DFT results

Within DFT-r2SCAN, Hf$_2$NiPtCu$_2$Al$_2$ (P$\bar{4}$m2) is found to have a mean Hf Bader volume of 13.0 Å^3, a mean Ni Bader volume of 18.0 Å^3, a mean Pt Bader volume of 25.8 Å^3, a mean Cu Bader volume of 15.4 Å^3 and a mean Al Bader volume of 9.2 Å^3.

Within r2SCAN+U, Na$_2$TiVO$_5$ (Cmc2$_1$) is found to have a magnetization of 0.11 T.